| formula | symmetry | case | method | result |
|---|---|---|---|---|
| Ru3CoAgAl5 | Cm | Ni substituting for Ru (next to 1 Ag, 7 Al, 2 Co and 4 Ru), 1 in 9 | r²SCAN+rVV10 | density of states within about 0.4 eV of the Fermi energy 0.408 states/eV per atom; spin polarization P close to the Fermi level -18.88 %; total magnetic moment per cell 7.499 μB; largest on-site spin moment 2.040 μB |
| Zr4CN3 | P4/mmm | - | r2SCAN | formation energy per atom -1.8 eV per atom |